Q: What does RPBE give for La6Mg22Al (Fm-3m)?
A: The hydrogen adsorption energy calculated with the RPBE functional is -0.84 eV.

Q: What does RPBE give for Zr$_3$Cu$_4$Ge$_2$ (P$\bar{6}$2m, No. 189)?
A: The hydrogen adsorption energy calculated with the RPBE functional is -0.75 eV.

Q: What does RPBE give for η-carbide-type Ti$_4$Cu$_2$O(111) surface?
A: The hydrogen adsorption energy calculated with the RPBE functional is -0.99 eV, the energy of adsorption of CH$_3$ (GGA-RPBE) is -0.18 eV and the RPBE-calculated ΔE$_{ads}$(H) − ΔE$_{ads}$(CH$_3$) is -0.81 eV.

Q: What does RPBE give for the (100) surface of SrLa4Pt4 (Pnma) (slab: large)?
A: The hydrogen adsorption energy calculated with the RPBE functional is -0.65 eV, the energy of adsorption of CO (GGA-RPBE) is -1.681 eV and the RPBE-calculated ΔE$_{ads}$(H) − ΔE$_{ads}$(CO) is 1.03 eV.

Task: estimate the RPBE result for Fe$_5$Co(010) surface (Cmmm, No. 65) (slab: large).
Answer: hydrogen adsorption energy calculated with the RPBE functional -0.57 eV, nitrogen adsorption energy calculated with the RPBE functional -0.90 eV and ΔE_H* − ΔE_N* (RPBE) 0.34 eV

Task: estimate the RPBE result for La$_2$Ni$_4$ZnSb$_3$(112) surface (P$\bar{4}$m2, No. 115).
Answer: hydrogen adsorption energy calculated with the RPBE functional -0.496 eV

Q: What does RPBE give for Sr$_2$Ga$_3$(010) surface (Cmcm, No. 63)?
A: The hydrogen adsorption energy calculated with the RPBE functional is -0.19 eV.

Task: estimate the RPBE result for the (110) surface of USb (Pm-3m).
Answer: hydrogen adsorption energy calculated with the RPBE functional -0.16 eV, energy of adsorption of OH (GGA-RPBE) -1.27 eV and RPBE-calculated ΔE$_{ads}$(H) − ΔE$_{ads}$(OH) 1.11 eV

Task: estimate the RPBE result for Ag$_5$InSn (P2$_1$/m, No. 11) (slab: large) (remark: relaxed again to a volume 8% larger than its try's).
Answer: hydrogen adsorption energy calculated with the RPBE functional 0.347 eV, energy of adsorption of CO (GGA-RPBE) 0.05 eV and RPBE-calculated ΔE$_{ads}$(H) − ΔE$_{ads}$(CO) 0.30 eV

Q: What does RPBE give for the (110) surface of Hf5Zn3 (P4/mmm) (slab: large)?
A: The hydrogen adsorption energy calculated with the RPBE functional is -0.92 eV.

Q: What does RPBE give for the (001) surface of CaScSb (I4/mmm)?
A: The hydrogen adsorption energy calculated with the RPBE functional is 0.04 eV, the energy of adsorption of OH (GGA-RPBE) is -1.33 eV and the RPBE-calculated ΔE$_{ads}$(H) − ΔE$_{ads}$(OH) is 1.36 eV.

Q: What does RPBE give for Re$_2$Co$_{21}$B$_6$(111) surface (Fm$\bar{3}$m, No. 225)?
A: The hydrogen adsorption energy calculated with the RPBE functional is -0.54 eV, the energy of adsorption of CH$_3$ (GGA-RPBE) is 0.70 eV and the RPBE-calculated ΔE$_{ads}$(H) − ΔE$_{ads}$(CH$_3$) is -1.24 eV.

Q: What does RPBE give for Ho$_2$Mn$_2$Co$_{15}$(10$\bar{1}$1) surface (R$\bar{3}$m, No. 166)?
A: The hydrogen adsorption energy calculated with the RPBE functional is -0.13 eV, the sulfur adsorption energy calculated with the RPBE functional is -1.945 eV and the ΔE_H* − ΔE_S* (RPBE) is 1.82 eV.

Q: What does RPBE give for Pd$_5$AuIn$_3$(10$\bar{1}$0) surface (P6$_3$/mcm, No. 193)?
A: The hydrogen adsorption energy calculated with the RPBE functional is -0.31 eV, the energy of adsorption of OH (GGA-RPBE) is 0.38 eV and the RPBE-calculated ΔE$_{ads}$(H) − ΔE$_{ads}$(OH) is -0.68 eV.

Q: What does RPBE give for α-Ti(0001) surface (slab: large)?
A: The hydrogen adsorption energy calculated with the RPBE functional is -0.99 eV, the energy of adsorption of OH (GGA-RPBE) is -2.322 eV and the RPBE-calculated ΔE$_{ads}$(H) − ΔE$_{ads}$(OH) is 1.33 eV.

Task: estimate the RPBE result for Co$_3$GaPb$_2$(0001) surface (P6/mmm, No. 191).
Answer: hydrogen adsorption energy calculated with the RPBE functional -0.48 eV, energy of adsorption of CO (GGA-RPBE) -1.53 eV and RPBE-calculated ΔE$_{ads}$(H) − ΔE$_{ads}$(CO) 1.05 eV